PBEsol predicts that a neutral magnesium monovacancy (V_Mg) (site 1 of 3) in Mg3Cd3S5Se in Pm, no. 6 (24-atom cell, chemical potentials of the pure elements) (remark: doubtful) has a defect formation energy of 5.5 eV.
RS-DDH predicts that Cu substituting for Cd in TlCdZrF7 in Cmcm (1 in 4) has a calculated largest spacing between adjacent energy levels near the Fermi level of 6.205 eV, a calculated HOMO-LUMO energy gap ΔEHL of 6.205 eV, a net spin magnetisation per cell of 1 Bohr magnetons and a highest spin magnetic moment among all atomic sites of 0.888 Bohr magnetons.
rMGGAC predicts that a cadmium dopant on a palladium site (Cd_Pd) in Ba2SrPd in Immm, no. 71 (20% Cd-doped) has a DOS within ~0.4 eV of EF of 0.932 states/eV per atom.
r2SCAN+rVV10 predicts that a neutral O interstitial in Cs3SO4F in P-43m (36-atom cell) has a net spin magnetisation per cell of 2 Bohr magnetons.
PBEsol predicts that the (010) CoPS surface in P21/c, no. 14 (slab thickness = 5.3 Å) has an ionization potential of 5.0 eV.
LDA predicts that the (11-20) Ga2AlB2As5 surface in R3m, no. 160 (slab thickness = 7.5 Å) has an electron affinity χ of 4.3 eV.
r2SCAN+rVV10 gives a 2D slab of W2SeTe3 in Pmc21, no. 26 (1-layer slab) a calculated smallest valence-to-conduction band gap at the same k-point of 1.277 eV.
r²SCAN predicts that the (110) surface of SrCa2Au3 in P4/mmm (10.3 Å film) has an average nearest-neighbour interatomic distance of 3.019 Å, a separation of the film's two opposite outermost atomic planes of 8.247 Å and a shortest interatomic distance of 2.961 Å.
LDA gives the (101) MoIr3Al2 surface in P4/mmm, no. 123 (slab thickness = 13.8 Å) a DOS within ~0.2 eV of EF of 0.407 states/eV per atom.
PBEsol predicts that a thin (100)-oriented layer of Ru2Co3 (t_film ≈ 11 Å, surface ∥ parent {211}_cubic, outermost Ru → Ag) (remark: doubtful) has an average nearest-neighbour interatomic distance of 2.462 Å, a height difference Δz between the highest and lowest atoms of 10.46 Å and a substituent–host NN distance in the slab of 2.662 Å.
BEEF-vdW predicts that a mercury dopant on an indium site (Hg_In) in La3Rh2In3 in P31m, no. 157 (1/9 substitution) (remark: doubtful: it includes the strain energy of another functional's geometry) has an energy of substitution of 0.2 eV.
optB88-vdW gives Ti2CoCu3Al2 in Pm, no. 6 (remark: doubtful: it includes the strain energy of another functional's geometry) a formation energy of -0.2 eV atom⁻¹.